Computed values

Cleavage through a sheet of Sb on Si sites in the (111) plane of cubic CoSi2 [Fm-3m] (fluorite-type structure, 2.05 Sb per nm² or 1 per 4 primitive cells of the plane, neutral cell, cut between atomic planes 1.53 Å apart, with Si outermost on both sides) was studied in r2SCAN+rVV10 on r2SCAN geometries (remark: not checked against measurements), where its segregation energy per Sb atom from the bulk to the relaxed fracture surface (negative for an embrittler) equals -2.30 eV, its change in relaxed work of separation ΔW_sep/W_sep,0 relative to the pure crystal equals -19.6 % and its relaxed work of separation W_sep (both surfaces combined) equals 3.09 J m-2.